Within r²SCAN molecular dynamics, the oxygen recoil atom in silicon(IV) oxide (α-quartz structure, bonded to 2 Si, 180-atom cell at 0 K, kicked along [0.1 0.09 -0.19 1], 54° from pointing at a bonded neighbour, on a line that passes 1.3 Å from the Si atom 1.0 Å ahead, one trajectory after a recoil of 15.7 eV) is found to have a final N_vac(O) of 1, a final N_vac(Si) of 0.00, a number of displaced atoms remaining (interstitial, off-site or antisite) of 2, a like-atom replacement count of 0.00 and a final displacement of the primary knock-on atom of 3.0 angstrom. Silicon at a substitutional site in molybdenum was studied in RPBE (remark: the same calculation in PBEsol missed its lab check), where its one third of the trace of the isotropic elastic dipole tensor, Tr(P)/3 (positive if the defect expands the lattice) equals -5.4 eV. Within DD-r²SCAN, an arsenic vacancy in gallium monoarsenide (net spin 0 μB at charge +1 and 1 μB at charge 0) (remark: one charge is never the lowest (negative U)) is found to have a mass-weighted displacement ΔQ between charge states +1 and 0 of 5.35 amu^½ Å and a ΔR_max between charge states +1 and 0 of 0.58 angstrom. Within rev-vdW-DF2, the NH2NH adsorbate on Ir(111) with an existing adlayer of 1.2 C5H4Me per nm² (1.61 nm² cell) is found to have a net adsorbate charge (Bader partitioning of the electron density) of -0.15 e, an adsorbate-induced work function change of -0.55 eV and an ω_max of the adsorbate (harmonic) of 3356 cm-1. Within r²SCAN+rVV10, Sn(iPr)(NMe2)3 adsorbed on hydroxylated α-Al2O3(0001), with 15.3 bridging OH per nm² (coverage 0.73 per nm², intact) is found to have a Bader net charge on the adsorbed molecule or its fragments of 0.08 e and a vacuum energy level shift on adsorption of -0.28 eV. the hcp Ru(0001) / Al2Mo-terminated R-3c Al5Mo(0001) junction (listed from the bottom up, matched at 3:1 surface cells, strained by up to 2.3%, close-packed rows parallel) was studied in PBEsol + Landauer transport (remark: the same calculation in r2SCAN missed its lab check on sharp joins of pure metals; an idealized interface; may not be converged), where its resistance-area product equals 8.02 fΩ m², its average reflection probability R for electrons incident from the lower Ru side equals 93.7 %, its mean electron reflection probability, upper Al5Mo side equals 72.3 % and its ballistic Landauer conductance per unit area equals 0.1035 ×10¹⁵ S/m². Within HISS, an oxygen–gallium divacancy in indium gallium zinc oxide (P2/m, monoclinic) (with its cations ordered, on the O site with 2 Ga + 2 Zn neighbours at a mean 1.99 Å, net spin 2 μB at charge +1 and 1 μB at charge 0) (remark: one charge is never the lowest (negative U); from an extrapolated curve; such barriers missed their lab check, and real ones can be far lower) is found to have a height of the crossing point above the initial-state minimum in the configuration coordinate diagram, electron capture at q = +1 of 0.27 eV and a classical hole-capture energy barrier from the crossing of the configuration-coordinate curves, initial charge 0 of 0.01 eV. An ordered monolayer of the phosphonic acid C11H25O3P (R-PO(OH)2 → RPO3H* + ½ H2, R = undecyl) on clean Ru(0001) (4.54 molecules per nm², 2 per cell) was studied in optB88-vdW on rev-vdW-DF2 geometries (remark: this kind of calculation missed its lab check; such changes were mostly too negative; noisy by about 0.05 eV), where its work function shift relative to the uncoated surface equals -2.57 eV. Within r²SCAN on HSE06 geometries, Sb on Si's site in β-Si3N4 (P63/m) (charge 0, spin 1/2, about Cs symmetry, nucleus: N with 3 Si at 1.71 to 1.74 Å, 4.54 Å from the atom with the most spin, mean of 2 alike) (remark: this charge is never the stable one) is found to have a ¹⁴N nuclear quadrupole coupling constant of -2.01 MHz and a spin density integrated over the atom's Voronoi cell of 0.010 electrons. adsorbed MoF6 on hydroxylated anatase-TiO2(001), 4.7 terminal OH/nm² (coverage 0.78 per nm², intact) was studied in rev-vdW-DF2//r²SCAN+rVV10 (remark: not checked against measurements; the real surface's reconstruction is left out; at best metastable, as a reacted form is lower in r2SCAN+rVV10), where its adsorption energy, negative when adsorption is favourable equals -0.78 eV. Within r²SCAN+rVV10//rev-vdW-DF2, the surface dissociation step CCHN* + * → CHC* + N* on Al/Ni-terminated NiAl(110) (remark: the same calculation in rev-vdW-DF2 missed its lab check) is found to have an activation barrier relative to the adsorbed reactant of 1.31 eV. the transition state of the gas-phase oxidative addition Ir(EtCp) + CH3OH → IrH(CH3O)(EtCp) (triplet path) was studied in ωB97X-D3(BJ), where its O-H distance (breaking bond) equals 1.34 angstrom, its MBO of the breaking O–H bond equals 0.37, its forming Ir–O bond length equals 2.06 angstrom, its Mayer bond order (MBO) of the Ir–O bond being formed equals 0.54, its forming Ir–H bond length equals 1.68 angstrom and its Mayer bond order (MBO) of the Ir–H bond being formed equals 0.61. Within r²SCAN+rVV10, C2H4 adsorbed on Si(100)-(2×1) with one OH and one H per dimer, all OH on the same side of the row (coverage 0.85 per nm², reacted: 2 of its C on 1 Si, inserted into a surface bond, and in the surface 1 Si-Si bond opened) (remark: not checked against measurements; other products may be lower) is found to have an E_ads for reactive adsorption from the gas phase (negative if exothermic) of -1.37 eV. the gas-phase reaction [B(OEt)3]2 → 2 B(OEt)3 was studied in ωB97M-V//PBE0-D3(BJ) (remark: not checked against measurements; the dimer is a loose pair), where its dissociation enthalpy ΔH at 298 K equals 31.8 kJ mol⁻¹, its ΔG (298 K, 1 bar) equals -22 kJ mol⁻¹, its ΔG (500 K, 1 bar) equals -62 kJ mol⁻¹ and its ΔG (700 K, 1 bar) equals -101 kJ mol⁻¹. Within scalar-relativistic r²SCAN, an isolated Ne⁰–Cl⁰ atom pair (lowest electronic state found, relative to the separate atoms) (remark: not checked against measurements) is found to have an interaction energy ΔE_int at 0.4 Å of 818.9 eV, an interaction energy ΔE_int at 0.45 Å of 623.7 eV, an interaction energy ΔE_int at 0.5 Å of 479.7 eV, an interaction energy ΔE_int at 0.6 Å of 271.3 eV, an interaction energy ΔE_int at 0.7 Å of 154.9 eV and an interaction energy ΔE_int at 0.8 Å of 91.86 eV. The reaction Mo(CO)6 → Mo(CO)5* + CO* at a full inhibitor layer of trimethoxy(propyl)silane (bound by Si(nPr)(OMe)3 → SiC5H13O2* + CH2O* + ½ H2; 2.0 per nm²), less one molecule per cell, on clean W(110) (1.48 nm² cell, gas at 10 Pa) was studied in transition-state theory on r²SCAN+rVV10 (remark: not checked against measurements; from a constrained structure, not a true saddle; the reference layer relaxed to a lower form; with estimated vibrations), where its log10 of the net rate per site in s⁻¹ at 150 °C, for this reaction in the absence of competing ones equals 4.2, its log10 of the net rate per site in s⁻¹ at 250 °C, for this reaction in the absence of competing ones equals 4.2 and its log10 of the net rate per site in s⁻¹ at 350 °C, for this reaction in the absence of competing ones equals 4.1. the gas-phase dissociation TaF5(NCMe)⁻ → TaF5⁻ + MeCN (NCMe: acetonitrile) was studied in ωB97M-V//ωB97X-D3(BJ) (remark: not checked against measurements), where its dissociation energy at 0 K equals 0.87 eV. the gas-phase reaction HfCpCl3 + SiF(OH)(OSiH3)2 → Hf(OSiF(OSiH3)2)Cl3 + CpH (second reactant: a molecular model of a silanol beside a fluoride; surface modeled: silica) was studied in ωB97X-D3(BJ), where its first reactant's reacting Hf–C bond length equals 2.47 angstrom, its MBO of the reacting Hf–C bond in reactant 1 equals 1.82, its Hirshfeld charge of Hf in the first reactant equals 0.56 e, its internuclear distance of the reacting H–O bond in the second reactant equals 0.96 angstrom and its Mayer bond order (MBO) of the reactive H–O bond in the second reactant equals 0.93. gaseous Hf(SH) (name: (sulfanyl)hafnium) was studied in r²SCAN-D4//ωB97X-D3(BJ) (remark: not checked against measurements; the neutral has a lower form), where its IP_vert equals 6.65 eV, its AIE equals 6.57 eV, its electron affinity (vertical) equals 0.74 eV and its adiabatic electron affinity including structural rearrangement of the anion equals 2.89 eV. a single Rh adatom on diamond(111), with one H on each top C atom was studied in rev-vdW-DF2 (remark: the same calculation in r2SCAN+rVV10 missed its lab check on metal adatoms; it has partly or wholly broken a bond of the surface), where its energy change on adsorbing an isolated atom on the surface (negative if bound) equals -1.761 eV. Bi-substituted 4H-SiC (P63mc, 6.25% of C atoms replaced, dopant density 3.0×10²¹ cm⁻³) (periodic array of neutral dopants, site beside 4 Si (hexagonal), at the undoped r2SCAN lattice, site symmetry 3m, no spin-orbit coupling) was studied in LAK on r²SCAN geometries (remark: not checked against measurements), where its computed bandgap of the undoped material equals 3.008 eV. Nickel at the yttrium position in Al3YN4 (Cm, monoclinic) (an ordered alloy) was studied in DD-RSH-CAM, where its nearest-neighbour Ni–N distance, charge state 0 equals 1.88 angstrom, its off-center displacement of Ni (charge state 0) equals 0.03 angstrom, its nearest-neighbour Ni–N distance, charge state -1 equals 2.00 angstrom and its off-center displacement of Ni (charge state -1) equals 0.04 angstrom. Within RPBE ΔSCF on r²SCAN+rVV10 geometries, an O atom (in ClMoO2; bonded to Mo, and to Ti of the surface) of reacted MoO2Cl2 (split into ClMoO2 (on Si and Ti) and Cl (on Ti)) on bare C54-TiSi2(001) (coverage 0.64 per nm²) (remark: not checked against measurements; the thin slab distorts; the surface is metastable, as it has a lower form; other products may be lower) is found to have a chemical shift of the oxygen 1s binding energy relative to oxygen bonded to molybdenum in MoO2Cl2 vapour, corrected by adding the work function of the adsorbate-free surface of -4.53 eV. Within HSE06-D3(BJ)//r²SCAN+rVV10, the reaction C4H4N* + H2O → pyrrole + OH* at a full inhibitor layer of pyrrole (bound by pyrrole + OH* → C4H4N* + H2O; 3.3 per nm²) on amorphous HfO2 with 6.7 OH per nm² (1.19 nm² cell) (remark: r2SCAN+rVV10 missed its lab check on layers' densities and losses; one patch of a glass that a learned potential made) is found to have a reaction energy to the adsorbed products, relative to the separated reactants of -1.25 eV, a reaction energy including product desorption, relative to the separated reactants of -0.21 eV and an energy required to desorb the gaseous product of 1.04 eV.